First-principles data

| Crystal | Case | Functional | Remark | Oxygen-17 quadrupolar coupling C_Q [MHz] |
|---|---|---|---|---|
| low-density amorphous InGaZnO4 (4.75 g/cm³) | O atom (bonded to 1 In, 1 Ga and 2 Zn; 3.14 Å from the defect) at an O vacancy holding two H (charge 0; as two H on metals; the missing O was bonded to 2 In and 1 Ga; nearest metals Ga at 1.9 Å, In at 2.3 Å, In at 2.3 Å, In at 3.5 Å and Zn at 4.0 Å) | LAK on r²SCAN geometries | such values missed their lab check; a learned potential made the glass | -3.18 |